## gas-phase reaction Mo(NtBu)2Br2 → Mo(NtBu)2Br + Br
a collision-limit estimate on PBE0-D3(BJ) results
remark: not checked against measurements
upper-limit estimate of log10(k_∞ / s⁻¹) at T = 200 °C: -21.1
upper-limit estimate of log10(k_∞ / s⁻¹) at T = 300 °C: -14.3
upper-limit estimate of log10(k_∞ / s⁻¹) at T = 400 °C: -9.6